DFT results

The reaction Hf(NMe2)4 → Hf(NMe2)3* + NMe2* (dissociative adsorption) on bare anatase TiO₂ (101) slab (surface supercell of 1.16 nm²) was studied in r²SCAN+rVV10 (remark: crowded by its periodic images), where its d(Hf–O) at the TS (bond formed) equals 2.03 Å, its d(N–Ti) at the TS (bond formed) equals 2.00 Å, its transition-state interatomic distance of the Hf–N bond broken in the reaction equals 2.77 Å and its lower bound on the imaginary vibrational wavenumber of the transition state equals 50 cm^-1.